When the (21-30) facet of Mg<sub>2</sub>Ga intermetallic (P-62c) is calculated with r2SCAN, the specific surface energy is 0.83 J/m^2.

When the (011) facet of Fe<sub>2</sub>Al<sub>9</sub> intermetallic (P2<sub>1</sub>/c) is calculated with r2SCAN, the specific surface energy is 1.43 J/m^2.

When the (211) facet of Fe<sub>3</sub>Rh intermetallic (P4/mmm) is calculated with r2SCAN, the specific surface energy is 2.65 J/m^2.

When the (211) chalcopyrite silver aluminium telluride surface is calculated with r2SCAN+rVV10, the specific surface energy is 0.54 J/m^2.